Calculated properties

compound & case & theory & remark & result \\
\hline
gaseous TaO(NH2)2⁻ & singlet, anion of: diamidooxotantalum & ωB97X-D3(BJ) & - & stockholder (Hirshfeld) charge on Ta 0.06 e; stockholder (Hirshfeld) charge on O -0.51 e; net Hirshfeld charge per NH₂ group -0.27 e \\
gaseous TaH2Cl3⁻ & doublet, anion of: trichlorodihydridotantalum & ωB97X-D3(BJ) & - & stockholder (Hirshfeld) charge on Ta 0.30 e; Hirshfeld atomic charge of each H -0.17 e; lowest Hirshfeld (stockholder) charge at any one chlorine centre -0.36 e; highest net charge on an individual chlorine atom from Hirshfeld population analysis -0.25 e; net Hirshfeld spin population at the Ta site 0.82; spin population (Hirshfeld) of each hydrogen atom 0.01 \\
gaseous Ta(O)H(OiPr)2⁺ & doublet, rearranged, cation of: hydridodiisopropoxooxotantalum & ωB97X-D3(BJ) & - & stockholder (Hirshfeld) charge on Ta 0.95 e; net Hirshfeld spin population at the Ta site 0.98 \\
gaseous Ta(OEt)4⁺ & singlet, cation of: tetraethoxotantalum & ωB97X-D3(BJ) & - & stockholder (Hirshfeld) charge on Ta 1.00 e; Hirshfeld charge on each ethoxo ligand 0.00 e \\
gaseous TaCl5(thf) & name: pentachloro(tetrahydrofuran)tantalum & ωB97X-D3(BJ) & - & stockholder (Hirshfeld) charge on Ta 0.57 e; lowest Hirshfeld (stockholder) charge at any one chlorine centre -0.18 e; highest net charge on an individual chlorine atom from Hirshfeld population analysis -0.11 e; Hirshfeld charge on the tetrahydrofuran ligand 0.26 e \\
gaseous TaO2I⁻ & doublet, anion of: iododioxotantalum & ωB97X-D3(BJ) & - & stockholder (Hirshfeld) charge on Ta 0.37 e; Hirshfeld atomic charge of each O -0.52 e; stockholder (Hirshfeld) charge on I -0.32 e; net Hirshfeld spin population at the Ta site 0.97; spin population (Hirshfeld) of each oxygen atom 0.00; net Hirshfeld spin population at the I site 0.03 \\
gaseous TaOF⁺ & doublet, cation of: fluorooxotantalum & ωB97X-D3(BJ) & - & stockholder (Hirshfeld) charge on Ta 1.35 e; stockholder (Hirshfeld) charge on O -0.24 e; stockholder (Hirshfeld) charge on F -0.11 e; net Hirshfeld spin population at the Ta site 1.01; net Hirshfeld spin population at the O site -0.01; net Hirshfeld spin population at the F site 0.01 \\
gaseous Ta(OEt)3 & name: triethoxotantalum & ωB97X-D3(BJ) & - & stockholder (Hirshfeld) charge on Ta 0.37 e; Hirshfeld charge on each ethoxo ligand -0.12 e \\
gaseous Ta(NtBu)(NEtMe)⁺ & doublet, rearranged, cation of: (tert-butylimido)(ethylmethylamido)tantalum & ωB97X-D3(BJ) & - & stockholder (Hirshfeld) charge on Ta 0.77 e; net Hirshfeld spin population at the Ta site 0.99 \\
gaseous TaCl5 & name: tantalum pentachloride & ωB97X-D3(BJ) & - & stockholder (Hirshfeld) charge on Ta 0.61 e; lowest Hirshfeld (stockholder) charge at any one chlorine centre -0.16 e; highest net charge on an individual chlorine atom from Hirshfeld population analysis -0.10 e \\
gaseous TaCl4(OMe)⁻ & doublet, anion of: tetrachloro(methoxo)tantalum & ωB97X-D3(BJ) & - & stockholder (Hirshfeld) charge on Ta 0.47 e; lowest Hirshfeld (stockholder) charge at any one chlorine centre -0.36 e; highest net charge on an individual chlorine atom from Hirshfeld population analysis -0.29 e; Hirshfeld partial charge on the methoxido ligand -0.19 e; net Hirshfeld spin population at the Ta site 0.79; minimum Hirshfeld spin population on any Cl atom 0.05 \\
gaseous TaCl5(py) & name: pentachloro(pyridine)tantalum & ωB97X-D3(BJ) & - & stockholder (Hirshfeld) charge on Ta 0.56 e; lowest Hirshfeld (stockholder) charge at any one chlorine centre -0.18 e; highest net charge on an individual chlorine atom from Hirshfeld population analysis -0.11 e; Hirshfeld charge on the pyridine ligand 0.26 e \\
gaseous TaOBr & name: bromooxotantalum & ωB97X-D3(BJ) & a ground state's spin is unsure & stockholder (Hirshfeld) charge on Ta 0.56 e; stockholder (Hirshfeld) charge on O -0.38 e; stockholder (Hirshfeld) charge on Br -0.17 e; net Hirshfeld spin population at the Ta site 1.94; net Hirshfeld spin population at the O site -0.01; net Hirshfeld spin population at the Br site 0.07 \\
gaseous TaF5(PMe3) & name: pentafluoro(trimethylphosphine)tantalum & ωB97X-D3(BJ) & - & stockholder (Hirshfeld) charge on Ta 0.80 e; lowest Hirshfeld (stockholder) charge at any one fluorine centre -0.24 e; highest net charge on an individual fluorine atom from Hirshfeld population analysis -0.22 e; Hirshfeld charge on the trimethylphosphine ligand 0.38 e \\
gaseous Ta(NtBu)Cl & name: (tert-butylimido)chlorotantalum & ωB97X-D3(BJ) & - & stockholder (Hirshfeld) charge on Ta 0.40 e; Hirshfeld charge of the tert-butylimido group -0.21 e; stockholder (Hirshfeld) charge on Cl -0.19 e \\
gaseous Ta(NEt)Br3⁺ & doublet, cation of: tribromo(ethylimido)tantalum & ωB97X-D3(BJ) & - & stockholder (Hirshfeld) charge on Ta 0.65 e; Hirshfeld charge on the ethylimido ligand 0.19 e; lowest Hirshfeld (stockholder) charge at any one bromine centre 0.03 e; highest net charge on an individual bromine atom from Hirshfeld population analysis 0.08 e; net Hirshfeld spin population at the Ta site 0.07; Hirshfeld spin population on the ethylimido ligand 0.81 \\
gaseous Ta(OEt)3⁻ & doublet, anion of: triethoxotantalum & ωB97X-D3(BJ) & the ion is at best metastable & stockholder (Hirshfeld) charge on Ta 0.07 e; least positive Hirshfeld charge on one ethoxo ligand -0.39 e; most positive Hirshfeld charge on one ethoxo ligand -0.34 e; net Hirshfeld spin population at the Ta site 0.91; lowest Hirshfeld spin population on one ethoxo ligand 0.01; highest Hirshfeld spin population on one ethoxo ligand 0.07 \\
gaseous Ta(NtBu)H⁻ & doublet, anion of: (tert-butylimido)hydridotantalum & ωB97X-D3(BJ) & - & stockholder (Hirshfeld) charge on Ta -0.20 e; Hirshfeld charge of the tert-butylimido group -0.54 e; net Hirshfeld charge on the single-atom hydrogen ligand of the central tantalum -0.25 e; net Hirshfeld spin population at the Ta site 1.01; spin population on the N-t-Bu fragment from Hirshfeld analysis -0.02; Hirshfeld spin population on the terminal H atom bonded to the central Ta 0.01 \\
gaseous TaO(NH2)2 & name: diamidooxotantalum & ωB97X-D3(BJ) & - & stockholder (Hirshfeld) charge on Ta 0.66 e; stockholder (Hirshfeld) charge on O -0.43 e; net Hirshfeld charge per NH₂ group -0.11 e; net Hirshfeld spin population at the Ta site 0.98; net Hirshfeld spin population at the O site 0.00; spin population on each amido ligand from Hirshfeld analysis 0.01 \\
gaseous TaOI2⁻ & triplet, anion of: diiodooxotantalum & ωB97X-D3(BJ) & a ground state's spin is unsure & stockholder (Hirshfeld) charge on Ta 0.19 e; stockholder (Hirshfeld) charge on O -0.48 e; Hirshfeld atomic charge of each I -0.36 e; net Hirshfeld spin population at the Ta site 1.82; net Hirshfeld spin population at the O site -0.02; spin population (Hirshfeld) of each iodine atom 0.10 \\
gaseous Ta(iPr)Cl4 & name: tetrachloro(isopropyl)tantalum & ωB97X-D3(BJ) & - & stockholder (Hirshfeld) charge on Ta 0.62 e; iPr group charge (Hirshfeld) -0.04 e; lowest Hirshfeld (stockholder) charge at any one chlorine centre -0.17 e; highest net charge on an individual chlorine atom from Hirshfeld population analysis -0.12 e \\
gaseous TaMeCl2 & name: dichloro(methyl)tantalum & ωB97X-D3(BJ) & a ground state's spin is unsure & stockholder (Hirshfeld) charge on Ta 0.49 e; charge on the methyl ligand from Hirshfeld population analysis -0.15 e; Hirshfeld atomic charge of each Cl -0.16 e; net Hirshfeld spin population at the Ta site 1.84; Hirshfeld-partitioned spin population of the methyl fragment 0.09; spin population (Hirshfeld) of each chlorine atom 0.02 \\
gaseous Ta(OEt)5 & name: pentaethoxotantalum & ωB97X-D3(BJ) & - & stockholder (Hirshfeld) charge on Ta 0.85 e; Hirshfeld charge on each ethoxo ligand -0.17 e \\
gaseous Ta(SiH3)Cl4⁺ & doublet, rearranged, cation of: tetrachloro(silyl)tantalum & ωB97X-D3(BJ) & - & stockholder (Hirshfeld) charge on Ta 0.63 e; lowest Hirshfeld (stockholder) charge at any one chlorine centre -0.07 e; highest net charge on an individual chlorine atom from Hirshfeld population analysis 0.07 e; net Hirshfeld spin population at the Ta site 0.78; minimum Hirshfeld spin population on any Cl atom 0.01; most positive spin population of an individual chlorine atom from Hirshfeld analysis 0.11 \\
gaseous Ta(iPr)F4⁺ & doublet, cation of: tetrafluoro(isopropyl)tantalum & ωB97X-D3(BJ) & - & stockholder (Hirshfeld) charge on Ta 1.15 e; iPr group charge (Hirshfeld) 0.38 e; Hirshfeld atomic charge of each F -0.13 e; net Hirshfeld spin population at the Ta site 0.17; Hirshfeld spin population on the isopropyl ligand 0.78; minimum Hirshfeld spin population on any F atom 0.01 \\
gaseous Ta(NEt2)2⁻ & triplet, anion of: bis(diethylamido)tantalum & ωB97X-D3(BJ) & a ground state's spin is unsure & stockholder (Hirshfeld) charge on Ta -0.17 e; Hirshfeld charge on each diethylamido ligand -0.41 e; net Hirshfeld spin population at the Ta site 1.88; Hirshfeld spin population on each diethylamido ligand 0.05 \\
gaseous Ta(SH)5 & name: pentakis(sulfanyl)tantalum & ωB97X-D3(BJ) & - & stockholder (Hirshfeld) charge on Ta 0.45 e; least positive Hirshfeld charge on one sulfanyl ligand -0.10 e; most positive Hirshfeld charge on one sulfanyl ligand -0.07 e \\
gaseous TaF5(OMe2)⁻ & doublet, anion of: (dimethyl ether)pentafluorotantalum & ωB97X-D3(BJ) & - & stockholder (Hirshfeld) charge on Ta 0.55 e; lowest Hirshfeld (stockholder) charge at any one fluorine centre -0.36 e; highest net charge on an individual fluorine atom from Hirshfeld population analysis -0.30 e; Hirshfeld charge on the dimethyl ether ligand 0.10 e; net Hirshfeld spin population at the Ta site 0.80; minimum Hirshfeld spin population on any F atom 0.00 \\
gaseous TaF2(NH2)⁺ & doublet, cation of: amidodifluorotantalum & ωB97X-D3(BJ) & - & stockholder (Hirshfeld) charge on Ta 1.14 e; Hirshfeld atomic charge of each F -0.14 e; Hirshfeld charge on the NH2 ligand 0.13 e; net Hirshfeld spin population at the Ta site 0.99; spin population (Hirshfeld) of each fluorine atom 0.01; Hirshfeld spin population of the amido group -0.01 \\
gaseous TaBr4⁺ & singlet, cation of: tantalum tetrabromide & ωB97X-D3(BJ) & - & stockholder (Hirshfeld) charge on Ta 0.58 e; Hirshfeld atomic charge of each Br 0.10 e \\
gaseous TaOI⁻ & doublet, anion of: iodooxotantalum & ωB97X-D3(BJ) & - & stockholder (Hirshfeld) charge on Ta -0.13 e; stockholder (Hirshfeld) charge on O -0.48 e; stockholder (Hirshfeld) charge on I -0.38 e; net Hirshfeld spin population at the Ta site 0.98; net Hirshfeld spin population at the O site -0.02; net Hirshfeld spin population at the I site 0.04 \\
gaseous TaCl5(OH2)⁻ & doublet, anion of: aquapentachlorotantalum & ωB97X-D3(BJ) & - & stockholder (Hirshfeld) charge on Ta 0.38 e; lowest Hirshfeld (stockholder) charge at any one chlorine centre -0.35 e; highest net charge on an individual chlorine atom from Hirshfeld population analysis -0.26 e; Hirshfeld charge on the aqua ligand 0.13 e; net Hirshfeld spin population at the Ta site 0.78; minimum Hirshfeld spin population on any Cl atom 0.01 \\